Calculated properties

monoclinic FeMgNd2O6 (space group P2_1/c) by r2SCAN+U -> conduction-band effective mass 10.00 m_e
alpha-ferrous sulfate (space group Cmcm) by r2SCAN+U -> conduction-band effective mass 11.00 m_e
rhombohedral MnSeTeZn (space group R3m) by r2SCAN+rVV10 -> conduction-band effective mass 1.30 m_e
monoclinic Li3S6Sc2Ti (space group C2/m) by r2SCAN -> conduction-band effective mass 0.85 m_e
Na2LiAcBr6 (space group R3) by r2SCAN+rVV10 -> conduction-band effective mass 0.49 m_e
monoclinic CaGdLiS3 (space group C2/m) by r2SCAN -> conduction-band effective mass 0.45 m_e
tetragonal Br5Cl2Cs3Sr2 (space group I4/mmm) by r2SCAN+rVV10 -> conduction-band effective mass 0.42 m_e
C15H13ClN2O3 (space group P-1) by r2SCAN+rVV10 -> conduction-band effective mass 2.70 m_e